Computed values

| compound | space group | case | method | result |
|---|---|---|---|---|
| Mg4 O5 V1 | C2/m, monoclinic | temperature: 300 | r²SCAN+U | share of the heat-carrying phonons' scattering that is by four-phonon collisions at 300 K by the Boltzmann equation in r2SCAN+U 6.3 %; free path beyond which half of the heat is carried at 300 K by the Boltzmann equation in r2SCAN+U 47.1 nm |
| B6 Cd1 O18 Sr6 Zr1(02-21) surface | R-3, rhombohedral | - | r²SCAN | surface energy 0.96 J/m² |
| Ba2 Ca1 Ge2 N2(1 0 -1) surface | P2_1/m, monoclinic | - | r²SCAN | surface energy 0.75 J/m² |
| Ca1 In2 N2 | R-3m, rhombohedral | - | perturbation theory (r²SCAN) | electronic permittivity, as AMSET was given it 8.3 |